bare Ge(100), with buckled dimers (p(2×2)), BCl3 adsorbed, 1.28 nm² cell
functional: optB88-vdW//r²SCAN+rVV10
remark: not checked against measurements; the adsorbed molecule has a nearly broken bond
molecular adsorption energy (negative if bound): -0.88 eV

polar Pca2₁ orthorhombic HfO2, (001) film at -1% biaxial strain, single domain, axis 1 the long one and 3 along the polarization as counted from fluorite
functional: DFT-PBEsol
remark: not checked against measurements
second-order elastic constant C44: 93 GPa
second-order elastic constant C55: 99 GPa
second-order elastic constant C66: 144 GPa

gaseous WSCl, name: chlorosulfidotungsten
functional: ωB97M-V//ωB97X-D3(BJ)
proportion of W 5d character in the vertically ionised molecular orbital: 59 %
proportion of W 6s character in the vertically ionised molecular orbital: 20 %
proportion of S 3p character in the vertically ionised molecular orbital: 11 %
proportion of Cl 3p character in the vertically ionised molecular orbital: 7 %
root-mean-square (RMS) radius of the orbital from which the electron is removed in vertical ionization: 1.6 angstrom

dissociation of adsorbed SiH3 into SiH2* and H* on Si-terminated NbSi2(10-12)
functional: harmonic transition-state theory on r²SCAN+rVV10//rev-vdW-DF2
remark: the same calculation in rev-vdW-DF2 missed its lab check on barriers
base-10 logarithm of the forward reaction rate constant in s⁻¹ at 200 °C: 11.9
base-10 logarithm of the forward reaction rate constant in s⁻¹ at 300 °C: 12.1
base-10 logarithm of the forward reaction rate constant in s⁻¹ at 400 °C: 12.3
log10 of the site-normalized backward rate constant in s⁻¹ at unit coverages, 300 °C: 8.2

Si(001)/Si4O5N2 system, Si dangling bond (backed by three Si, a model of the Pb1 centre) near the interface, 1.0 Å into the Si from interface 2, total charge 0, reaction: Si• + NH3 → Si-NH2 + H
functional: r²SCAN+rVV10
remark: one path at one site in one model; the bonds that change differ from those named; the released atom ends up bonded, not free; not checked against measurements
relative energy of the final state (zero: separated neutral dangling bond and NH3 gas molecule): 0.25 eV

Si [Fd-3m], PKA on the Si sublattice, bonded to 4 Si, 144-atom cell at 0 K, kicked along [0.33 0.32 1], 30° from pointing at a bonded neighbour, on a line that passes 1.2 Å from the Si atom 2.0 Å ahead
functional: r²SCAN molecular dynamics
maximum kinetic energy of any atom other than the PKA at a recoil energy of 22.6 eV: 6.6 eV
maximum kinetic energy of any atom other than the PKA at a recoil energy of 24.8 eV: 7.1 eV

amorphous oxide with a metal composition of In:Ga:Zn = 1:1:4, O atom (bonded to 1 In, 1 Ga and 1 Zn at 1.81 to 2.34 Å), defect-free, quenched sample 4
functional: LAK on r²SCAN geometries
remark: such values missed their lab check; a learned potential made the glass
¹⁷O quadrupole coupling constant (C_Q): 4.52 MHz

gas-phase reaction ScCp2(CF3) → ScCp2 + CF3
functional: PBE0-D3(BJ)
remark: not checked against measurements
bond dissociation enthalpy at 298 K: 297.9 kJ mol⁻¹
entropy of reaction at 298 K and 1 bar: 187 J/(mol K)

bare α-Al2O3(0001), ordered monolayer of the phosphonic acid C6H6F9O3P (R-PO(OH)2 → RPO3H* + H*, R = 1H,1H,2H,2H-perfluorohexyl, H* on a surface anion), 3.41 molecules per nm², 2 per cell
functional: optB88-vdW on rev-vdW-DF2 geometries
remark: this kind of calculation missed its lab check; such changes were mostly too negative; protons moved, so the layer isn't quite the equation's product; includes a rearrangement of the surface
ΔWF upon coating (vacuum-level offset, band bending not included): 2.06 eV

decomposition of surface-bound BHCl to surface-bound BCl and hydrogen adatom on Mo(110)
functional: RPBE//rev-vdW-DF2
transition-state energy relative to the adsorbed reactant: 0.14 eV

Ga3Pt5 [Cmmm], r2SCAN structure, axes c < a < b
functional: HSE06 + Boltzmann transport with a constant mean free path
remark: the same calculation in r2SCAN missed its lab check; the lattice has imaginary phonons at 295 K in one or more functionals; so anisotropic that a polycrystal's value can lie far from the mean
apparent carrier concentration from the magnitude of the mean Hall coefficient at 295 K: 2.24 ×10²² cm⁻³
295 K Hall mobility per nm of MFP: 1.91 cm² V⁻¹ s⁻¹

H abstraction from N2H4* forming NH2NH* and H* on Ru(0001) functionalized with 2.5 acac per nm², 1.59 nm² cell, acac: acetylacetonate
functional: rev-vdW-DF2
remark: this method missed its lab check on clean surfaces' barriers; the barrier may be too high, as the path starts above the reactants' lowest state
transition-state energy relative to the adsorbed reactant: 1.20 eV
E_TS − E(separately adsorbed products): 0.85 eV

reaction Me-amd* + HI* → HMe-amd* + I* on Ni(111), HMe-amd: N,N'-dimethylacetamidine, Me-amd: N,N'-dimethylacetamidinate
functional: RPBE//rev-vdW-DF2
remark: not checked against measurements
reaction energy with each species adsorbed separately: -1.43 eV

gaseous NiO2⁻, quartet, anion of: nickel dioxide
functional: PBE0-D3(BJ)//ωB97X-D3(BJ)
remark: the doublet is spin-contaminated, so the true gap may differ much; a ground state's spin is unsure
electronic spin-state splitting E_doublet − E_quartet: 0.13 eV

HfO2 in the polar orthorhombic Pca2_1 structure doped with Sn at 6.25% of cation sites and containing uncompensated O vacancies at 1.56% of O sites, stress-free, one quasi-random Hf30Sn2O63 cell, uniform polarization reversal with oxygen crossing the cation planes, through Pbcm
functional: DFT (LDA)
remark: the same calculation in r2SCAN+rVV10 missed its lab check; real films switch at far lower fields
intrinsic coercive field for forward switching, from the steepest slope of the energy path: 16.3 MV/cm
intrinsic E_c from the steepest slope of the path (backward): 17.4 MV/cm

Σ19 (532)[-111] symmetric tilt grain boundary in CsCl-type NiAl
functional: DFT-r2SCAN
remark: not checked against measurements; may depend on the cell's size
specific grain boundary energy: 1.061 J m⁻²
excess volume per area, ΔV/A: 0.21 angstrom